First-principles data

We ran DFT (r2SCAN) on AuLaOSe (Cmme) and found that its bulk/shear modulus ratio is 2.36, its speed of sound (longitudinal) is 3.77 km/s, its transverse wave speed cT is 1.96 km/s, its Debye velocity is 2.19 km/s, its Debye characteristic temperature is 237 K and its minimum lattice thermal conductivity is 0.57 W/(m K).